We ran r2SCAN+rVV10//rev-vdW-DF2 on dissociation of adsorbed COOH into CO2* and H* on Al-terminated Al3Ta(110) (remark: the same calculation in rev-vdW-DF2 missed its lab check; further bonds break past the saddle) and found that its transition-state energy relative to the adsorbed reactant is 0.96 eV.
When the dissociation of Al(acac)* into Al* and acac* on Rh(211) (acac: acetylacetonate) is calculated with optB88-vdW//rev-vdW-DF2 (remark: the same calculation in rev-vdW-DF2 missed its lab check), the transition-state energy relative to the adsorbed reactant is 1.70 eV.
We ran r2SCAN+rVV10//rev-vdW-DF2 on CH3N(CH2)CH2CH(CH3)O* → CH3N(CH)CH2CH(CH3)O* + H* on Ni(111) (remark: the same calculation in rev-vdW-DF2 missed its lab check) and found that its transition-state energy relative to the adsorbed reactant is 0.60 eV.
We ran RPBE//rev-vdW-DF2 on the reaction W((CH3)3CN)2(N(CH3)2)* → W((CH3)3CN)2* + N(CH3)2* on Si-terminated tetragonal WSi2(112) (remark: the barrier may be too low, as DFT didn't follow the whole path) and found that its transition-state energy relative to the adsorbed reactant is 0.16 eV.
When the reaction Mo(N(CH3)2)* → Mo* + N(CH3)2* on Mo(110) precovered with 10.7 O per nm² (1.12 nm² cell) is calculated with r2SCAN+rVV10//rev-vdW-DF2 (remark: the same calculation in rev-vdW-DF2 missed its lab check on clean surfaces' barriers; the layer rearranges into a higher form than its reference, and a lower one may exist; the layer has a lower arrangement that the search missed; the barrier may be too high, as the path starts above the reactants' lowest state), the transition-state energy relative to the adsorbed reactant is 1.56 eV.
When the reaction dmpd* → CH3C(CH)CHC(CH2)CH3* + H* on Ru(10-15) (dmpd: 2,4-dimethylpentadienyl) is calculated with rev-vdW-DF2 (remark: this method missed its lab check), the transition-state energy relative to the adsorbed reactant is 0.79 eV.
When the reaction Al(N(CH3)2)(Me-amd)* → Al(Me-amd)* + N(CH3)2* on Al-terminated θ-CuAl2(001) (Me-amd: N,N'-dimethylacetamidinate) is calculated with optB88-vdW//rev-vdW-DF2 (remark: the same calculation in rev-vdW-DF2 missed its lab check), the transition-state energy relative to the adsorbed reactant is 0.70 eV.
We ran r2SCAN+rVV10//rev-vdW-DF2 on the reaction Al(N(CH3)2)I2* → AlI2* + N(CH3)2* on Al-terminated γ-TiAl(110) (remark: the same calculation in rev-vdW-DF2 missed its lab check; the slab's lower magnetic state isn't used) and found that its transition-state energy relative to the adsorbed reactant is 0.87 eV and its apparent activation energy relative to the gas-phase reactant is -1.89 eV.
When the reaction SiI2N(C(CH3)(NCH(CH3)2))(CH(CH3)2)* → SiIN(C(CH3)(NCH(CH3)2))(CH(CH3)2)* + I* on Ni/Si-terminated NiSi(111) is calculated with r2SCAN+rVV10//rev-vdW-DF2 (remark: the same calculation in rev-vdW-DF2 missed its lab check; the saddle has no imaginary mode on a rigid slab; close to its periodic image, so may depend on the cell's size), the transition-state energy relative to the adsorbed reactant is 0.04 eV.
We ran RPBE//rev-vdW-DF2 on dissociation of adsorbed CH2CNH into CH2CN* and H* on Si-terminated CoSi2(111) and found that its transition-state energy relative to the adsorbed reactant is 1.51 eV and its apparent activation energy relative to the gas-phase reactant is 0.15 eV.
When cyclo[C(CHC)CHCHCHCH]* → cyclo[C(CHC)CCHCHCH]* + H* on Ir(111) is calculated with optB88-vdW//rev-vdW-DF2 (remark: the same calculation in rev-vdW-DF2 missed its lab check), the transition-state energy relative to the adsorbed reactant is 1.22 eV.
We ran rev-vdW-DF2 on the reaction CH2CH* → C2H2* + H* on Cu(111) (remark: this method missed its lab check) and found that its transition-state energy relative to the adsorbed reactant is 0.83 eV.
When the bond-breaking step that turns adsorbed Al(CH3)Cl2 into adsorbed Al(CH3)Cl plus chlorine adatom on Al/Ir-terminated IrAl(110) is calculated with RPBE//rev-vdW-DF2, the transition-state energy relative to the adsorbed reactant is 0.32 eV and the apparent activation energy relative to the gas-phase reactant is -0.61 eV.
When the reaction TiF* → Ti* + F* on Si-terminated C54-TiSi2(111) is calculated with r2SCAN+rVV10//rev-vdW-DF2 (remark: the same calculation in rev-vdW-DF2 missed its lab check), the transition-state energy relative to the adsorbed reactant is 0.99 eV.
When Pt(PF3)2* decomposition to Pt(PF3)* + PF3* on an Si-terminated PtSi(011) slab with axes labelled so that b < a < c is calculated with optB88-vdW//rev-vdW-DF2 (remark: the same calculation in rev-vdW-DF2 missed its lab check), the transition-state energy relative to the adsorbed reactant is 0.85 eV.
We ran RPBE//rev-vdW-DF2 on the bond-breaking step that turns adsorbed TiH(NH2)Cl into adsorbed TiH(NH2) plus chlorine adatom on N/Ti-terminated TiN(100) and found that its transition-state energy relative to the adsorbed reactant is 1.28 eV.
When the reaction BH2* → BH* + H* on Co(0001) is calculated with RPBE//rev-vdW-DF2, the transition-state energy relative to the adsorbed reactant is 0.18 eV.
When SiH2I2* dissociation to SiHI2* + H* over Si-precovered, Si-terminated tetragonal MoSi2(112) (16.9 adatoms/nm²) (supercell area of 1.24 nm²) is calculated with RPBE//rev-vdW-DF2 (remark: the surface itself rearranges; the layer rearranges into a lower form than its reference; the layer has a lower arrangement that the search missed; counts from the reactant's rearranged layer; a lower path, on which other bonds change too, may exist; the reactant is unbound in this method, so this means little), the transition-state energy relative to the adsorbed reactant is 0.40 eV.
We ran RPBE//rev-vdW-DF2 on the reaction TaCp(CO)2* → TaCp(CO)* + CO* on Si-terminated TaSi2(10-12) (remark: the surface itself rearranges; the barrier may be too low, as DFT didn't follow the whole path) and found that its transition-state energy relative to the adsorbed reactant is 0.37 eV.
We ran optB88-vdW//rev-vdW-DF2 on Mo(NH2)(HI)I_ads → Mo(NH2)I_ads + HI_ads on Mo2N(001) (β phase, Mo/N surface termination) (remark: the same calculation in rev-vdW-DF2 missed its lab check) and found that its transition-state energy relative to the adsorbed reactant is 0.37 eV.
We ran optB88-vdW//rev-vdW-DF2 on the reaction SiI3OCH3* → CH3O* + SiI3* on Si-terminated NbSi2(10-12) (remark: the same calculation in rev-vdW-DF2 missed its lab check; the path may rise further; a lower path, on which other bonds change too, may exist; only an estimate, as no saddle converged; further bonds break past the saddle) and found that its transition-state energy relative to the adsorbed reactant is 0.31 eV and its apparent activation energy relative to the gas-phase reactant is -0.58 eV.
When cyclo[CCCHCHCH]* → CCHCHCHC* on Al-terminated Al3Ti(110) is calculated with rev-vdW-DF2 (remark: this method missed its lab check), the transition-state energy relative to the adsorbed reactant is 0.56 eV.
When the bond-breaking step that turns adsorbed AlCl2F into adsorbed AlClF plus chlorine adatom on Al/Ni-terminated NiAl(110) is calculated with RPBE//rev-vdW-DF2, the transition-state energy relative to the adsorbed reactant is 0.42 eV and the apparent activation energy relative to the gas-phase reactant is -0.53 eV.
We ran optB88-vdW//rev-vdW-DF2 on the reaction cod* → cyclo[CCH2CH2CHCHCH2CH2CH]* + H* on Si-terminated IrSi(011) (axes b < a < c) (cod: 1,5-cyclooctadiene) (remark: the same calculation in rev-vdW-DF2 missed its lab check) and found that its transition-state energy relative to the adsorbed reactant is 1.04 eV and its apparent activation energy relative to the gas-phase reactant is -0.63 eV.
When CH2CHCHNC* → CH2CHCH* + CN* on Ni-terminated δ-Ni2Si(100) (b < a < c) is calculated with rev-vdW-DF2 (remark: this method missed its lab check), the transition-state energy relative to the adsorbed reactant is 1.08 eV.
We ran RPBE//rev-vdW-DF2 on dissociation of adsorbed Si3H8 into SiH3SiH2SiH2* and H* on Si-terminated NiSi2(111) (remark: the reactant is unbound in this method, so this means little) and found that its transition-state energy relative to the adsorbed reactant is 0.87 eV.
We ran optB88-vdW//rev-vdW-DF2 on the surface reaction CH3CH2CH2C(a) → CH3CH2CHC(a) + H(a) on the Si termination of TiSi(210) (unit cell axes b < c < a) (remark: the same calculation in rev-vdW-DF2 missed its lab check) and found that its transition-state energy relative to the adsorbed reactant is 0.64 eV.
We ran RPBE//rev-vdW-DF2 on dissociation of adsorbed SiF2 into SiF* and F* on Si-terminated Mo5Si3(110) and found that its transition-state energy relative to the adsorbed reactant is 1.04 eV and its apparent activation energy relative to the gas-phase reactant is -0.71 eV.
When the dissociation of adsorbed CHNH into adsorbed HCN and adsorbed H on the Ru/Si-terminated (110) surface of CsCl-type RuSi is calculated with r2SCAN+rVV10//rev-vdW-DF2 (remark: the same calculation in rev-vdW-DF2 missed its lab check), the transition-state energy relative to the adsorbed reactant is 1.41 eV.
When the reaction WOBr2* → WOBr* + Br* on W(110) is calculated with optB88-vdW//rev-vdW-DF2 (remark: the same calculation in rev-vdW-DF2 missed its lab check; an earlier saddle may be higher; the top lies below the separated reactants or products), the transition-state energy relative to the adsorbed reactant is -0.06 eV.
When bond cleavage in Ta(NH2)F5* yielding Ta(NH)F5* + H* on ε-TaN(10-11) terminated by N atoms is calculated with RPBE//rev-vdW-DF2 (remark: a bond is so stretched that an adsorbate may be little more than its pieces; the barrier may be far too high, as the path may not begin at the reactant's lowest pose; further bonds break past the saddle), the transition-state energy relative to the adsorbed reactant is 1.40 eV.